DFT results

- InPbIO6 (P312): GW (G₀W₀@HSE06) calculated direct gap Eg,dir 4.641 eV